Calculated properties

Calculations on trigonal S5SeV3 [P3m1] with rVV10 yield a net moment of 0.29 μB/atom. Calculations on tetragonal I4In2Se [I4/mmm] with DD-RSH-CAM yield a calculated band gap of 1.66 eV. Calculations on monoclinic Sr5CaAg4Zn2 intermetallic [C2/m] with HSE03 yield a volume of 30.2 Å³/atom. Calculations on paramontroseite O2V ((010) plane strained biaxially by -1.2%) with r2SCAN meta-GGA yield a density of states within about 0.4 eV of the Fermi level of 0.410 states/eV per atom, a spin polarisation near the Fermi level of 99.91 %, a largest spin moment on one atom of 0.912 μB, an energy relative to the unstrained cell of 1.640 meV/atom and a mean in-plane stress, positive in tension of -2.106 GPa. Calculations on cubic barium indium oxide Ba3InO [Pm-3m] ((001) plane strained biaxially by +2%) with SevenNet-l3i5 (machine-learned potential) yield an energy relative to the unstrained cell of 3.848 meV/atom and a mean in-plane stress, positive in tension of 0.862 GPa. Calculations on cubic Ca2Si (+4.5% [001] uniaxial strain, lateral dimensions fixed) with r2SCAN meta-GGA yield an energy relative to the unstrained cell of 16.25 meV/atom and a uniaxial stress, positive in tension of 3.745 GPa. Calculations on tetragonal Be2GeP4Pb [I-4] with DFT (PBEsol) (remark: without LO-TO splitting) yield a top optical phonon of 623 cm-1. With HSE06 hybrid DFT, we obtain for Sc2Cu3Zn [P-3m1] a bulk modulus of 92 GPa.